Q: What does SevenNet-l3i5 (machine-learned potential) give for Co₄Pt₄Ni₅Rh in Pm?
A: The isotropic aggregate VS is 2.273 km/s and the Debye temperature ΘD from the average sound velocity is 325.6 K.

Q: What does PBEsol give for SnGe2SiSe4S4 in P2?
A: The isotropic aggregate VS is 1.743 km/s and the Debye temperature ΘD from the average sound velocity is 194.6 K.

Task: estimate the PET-OMat-S (machine-learned potential) result for Cr2Co2NiPt3 in Fmmm.
Answer: isotropic aggregate VS 2.863 km/s and Debye temperature ΘD from the average sound velocity 400.8 K

Q: What does PET-MAD-S 1.6 (machine-learned potential) give for Ti12Sn3Pb in Imm2?
A: The isotropic aggregate VS is 2.092 km/s and the Debye temperature ΘD from the average sound velocity is 267.3 K.

Q: What does r2SCAN give for Fe₄Co₃Pd in I4₁/amd?
A: The isotropic aggregate VS is 2.944 km/s and the Debye temperature ΘD from the average sound velocity is 427.6 K.

Task: estimate the HSE06 result for ScCo2Sn in P4/mmm.
Answer: isotropic aggregate VS 3.002 km/s and Debye temperature ΘD from the average sound velocity 393.2 K

Task: estimate the PBEsol result for Zr3Pt2NiGe3 in Imm2.
Answer: isotropic aggregate VS 2.718 km/s and Debye temperature ΘD from the average sound velocity 343.1 K

Q: What does PBEsol give for Mg₃HfTi₂N₆ in C2/m?
A: The isotropic aggregate VS is 5.109 km/s and the Debye temperature ΘD from the average sound velocity is 775.1 K.